Computed values

r2SCAN+U run on rhombohedral FeVF6 (No. 148), 600 K finished: phononic part of the thermal conductivity = 3.8 W/mK, lattice contribution to thermal conductivity in the isotopically pure limit = 3.8 W/mK, lattice thermal conductivity κL for 100 nm grains = 3.4 W/mK, lattice thermal diffusivity = 1.2 mm²/s, volumetric heat capacity at constant volume = 3.14 MJ/(m³ K), heat-capacity-weighted anharmonic linewidth (% of frequency) = 5.8